DFT results

When amorphous Be0.9Mg0.1O1 on GaN is calculated with dielectric-dependent PBE0 (remark: a learned potential made the glass), the calculated insulator bandgap E_g is 7.919 eV. When BiOs on amorphous HfO2 is calculated with r²SCAN (remark: a learned potential made the glass), the Φ_m,vac (separated metal slab) is 3.885 eV and the unrelaxed W_ad is 0.152 J m⁻². When Ir(111)/PdSi(111) is calculated with r²SCAN+rVV10, the vertical distance across the interface is 1.72 angstrom. When hexagonal WN(10-12) covered by cubic MgAl2O4(100) is calculated with r²SCAN+rVV10 (remark: an idealized interface; this method failed its lab check), the ion-relaxed inverse interfacial capacitance C_i⁻¹ is 0.5 m²/F and the ΔEOT in the static (relaxed-ion) limit is 0.2 angstrom. We ran r²SCAN on the AlGaSb2(001)–Au interface and found that its γ_int is -0.13 J m⁻². When Sn(100) on AlF3(11−20) (rhombohedral trifluoride structure) is calculated with r²SCAN+rVV10, the vertical distance across the interface is 2.60 angstrom. When an a-Ti0.7Hf0.3O2 gate dielectric on GaN is calculated with dielectric-dependent PBE0 (remark: a learned potential made the glass), the calculated insulator bandgap E_g is 4.916 eV. When a-Al2O3 with a CoW metal gate is calculated with r²SCAN (remark: a learned potential made the glass), the Φ_m,vac (separated metal slab) is 4.370 eV and the unrelaxed W_ad is 2.350 J m⁻².